Computed values

Formula, Symmetry, Case, Functional, Electron affinity (EA) [eV]
BaAl2Ti2O8, P-3, "(10-11) surface, 12.3 Å film", HSEsol+SOC, 1.80
trigonal MgCd3S3Se, P3m1, "(11-20) facet, 4.1 Å thick layer", hybrid DFT (HSE06), 3.32